First-principles data

ordered NiTe0.25S0.75 (space group Pm) by PBEsol+DMFT -> largest lasting moment of a d shell in the paramagnet 0.116 μB, largest instantaneous moment of a d shell 1.087 μB, mass enhancement of the quasiparticles 1.330
Zr3Ga (space group P63/mmc) by PET-OMAD-S (machine-learned potential) (remark: without LO-TO splitting) -> highest zone-center phonon 215 cm-1